| Formula | Symmetry | Case | Functional | Remark | Result |
|---|---|---|---|---|---|
| In₁₀N₂AsP₅Sb₂ | Pm | - | DFT (r2SCAN) | - | electronic density of states near the Fermi level (within about 0.4 eV) 0.078 states/eV per atom |
| ordered In₂.₅Al₀.₅N₂P | P3m1 | - | DFT (r2SCAN) | - | length of lattice vector a 3.657 Å; length of lattice vector c 18.29 Å |
| Co₂AlSi₂ | P-3m1 | vanadium substitutional on Al, 1 in 6 | DFT (r2SCAN) | - | substitutional energy 0.60 eV |
| ordered Ta₀.₅Nb₀.₅Al | P4/mmm | Mo substitutional on Ta, 1 in 8 | MS1 | - | electronic density of states near the Fermi level (within about 0.4 eV) 0.491 states/eV per atom |
| KMgAgSe₂ | P2/c | - | DFT-LDA | doubtful: it includes the strain energy of another functional's geometry | formation energy from the elements -0.88 eV per atom |
| InAl₂As₃ | Cmc2₁ | neutral As-site vacancy (next to 3 Al and 1 In), 36-atom cell | DFT (r2SCAN) | - | average nearest-neighbor outward relaxation at the defect site -0.170 Å; maximum displacement of a host atom from its unrelaxed position 0.781 Å |
| MgBeZn₂O₄ | I-42m | - | SevenNet-l3i5 (machine-learned potential) | - | G_H 55.32 GPa; Hill-averaged Young's modulus 146.8 GPa; C11 186.2 GPa; C12 118.2 GPa; C13 123.2 GPa; C33 174.1 GPa |
| germanium(IV) oxide (GeO₂) | Pnma | (100) surface, 7.2 Å film | DFT (PBEsol) | - | IP 6.50 eV |
| TiSnPt2Se8 | Cm | - | HSE06+D3 | - | mean spacing of neighbouring layers 6.139 Å |
| Ba₂Sr₃Ca₄(001) surface | C2/m | 8.6 Å film | hybrid DFT (HSE06) | - | work function 2.60 eV |
| Ta₂CoSi₂(100) surface | C2/m | 4.2 Å film | hybrid DFT (HSE06) | - | electronic density of states near the Fermi level (within about 0.2 eV) 0.593 states/eV per atom |
| Hf₂Ni₄ZnGa(11-20) surface | P-3m1 | 10.1 Å film | DFT (r2SCAN) | - | average nearest-neighbor distance 2.458 Å; film thickness t from the outermost nuclear positions 8.223 Å; minimum interatomic distance 2.402 Å |
| WPt₂Cu(110) surface | P4/mmm | 5.9 Å film | DFT (r2SCAN) | - | electronic density of states near the Fermi level (within about 0.2 eV) 0.503 states/eV per atom |
| thorium monoantimonide (ThSb) | Pm-3m | - | r²SCAN+SOC | - | electronic density of states near the Fermi level (within about 0.2 eV) 0.969 states/eV per atom; mean Fermi speed 3.923 10⁵ m/s |
| AuCu₄Ag₂In₂ | C2/m | - | GAM | - | electronic density of states near the Fermi level (within about 0.4 eV) 0.283 states/eV per atom |
| KRhO2 | R-3m | N substituting for O, 12.5% N | DFT (PBEsol) | - | total spin moment per cell 1 Bohr magnetons; maximum local spin moment 0.258 Bohr magnetons |